With DFT (r2SCAN), we obtain for AlRuO3 (space group P21/c) a formation energy of -2.12 eV per atom.

Calculations on monoclinic strontium lanthanum arsenide Sr3La2As4 (space group No. 12) with DFT (r2SCAN) yield a density of 4.80 g/cm³, an energy above competing phases of 41 meV/atom, a cohesive energy of 4.28 eV/atom and a states at Fermi level of 0.03 per eV per atom.

Experimentally, MgSe (F-43m) has a band gap of 4.05 eV (zinc blende, 300 K). Calculations on zinc blende magnesium selenide with DFT (r2SCAN) yield a computed band gap of 3.33 eV.

With r²SCAN+U, we obtain for monoclinic strontium nickel indium oxide SrNiIn2O5 (space group No. 12) a formation energy of -2.02 eV per atom.

Calculations on monoclinic barium strontium bismuth fluoride BaSrBiF7 (space group No. 12) (nonmagnetic calculation) with DFT (r2SCAN) yield a density of 5.88 g/cm³ and a cohesive energy of 4.82 eV/atom.

Calculations on triclinic strontium vanadium antimonide Sr5VSb4 (space group No. 1) with DFT (r2SCAN) yield a density of 4.83 g/cm³, an energy above competing phases of 33 meV/atom and a cohesive energy of 3.48 eV/atom.

With DFT (r2SCAN), we obtain for rhombohedral AuBO2 (space group No. 167) a formation energy of -1.45 eV per atom.

With DFT (r2SCAN), we obtain for a (011)-oriented orthorhombic Rb3AsTeS3 surface (space group No. 62) an ionization potential of 5.06 eV.

Calculations on Ba2Y2S5 (space group C2/m) with DFT (r2SCAN) yield a density of 3.87 g/cm³, an energy above competing phases of 75 meV/atom and a cohesive energy of 5.41 eV/atom.

When PbCu6O8 (Fm-3m) is measured, the density is 6.1 g/cm³ (murdochite, calculated from unit cell, X-ray). With r²SCAN+U+rVV10, we obtain for murdochite-type PbCu6O8 a density of 6.04 g/cm³ and an energy above competing phases of 42 meV/atom.

Calculations on monoclinic ruthenium tantalum oxide RuTa2O7 (space group No. 14) with r²SCAN+rVV10 yield a largest atomic moment of 0.94 μB, a magnetisation of 0.00 T and a lead of parallel spins over the best other order of -68 meV per magnetic atom.

Measurements on MnP (Pnma) find a saturation moment per atom of 0.6 μB (B31, 2S per Mn from saturation magnetization). Calculations on B31 manganese phosphide with DFT (r2SCAN) yield a net magnetic moment of 0.00 μB per atom.

Experimentally, Y2CdS4 (spinel, Fd-3m) has a density of 3.94 g/cm³ (calculated from X-ray cell). Calculations on tetragonal yttrium cadmium sulfide Y2CdS4 (space group No. 119) with DFT (r2SCAN) yield a density of 4.30 g/cm³, an energy above competing phases of 52 meV/atom and a cohesive energy of 4.92 eV/atom.

With hybrid DFT (HSE06), we obtain for orthorhombic ZnAlSbSe (space group No. 29) a computed band gap of 2.22 eV.

Calculations on tetragonal Ba2Ca2Sb2O (space group No. 139) with SCAN yield a volume of 30.3 Å³ per atom.

With DFT (r2SCAN), we obtain for monoclinic Hf-Ag-Sn compound HfAgSn2 (space group No. 5) a formation energy of -0.16 eV per atom.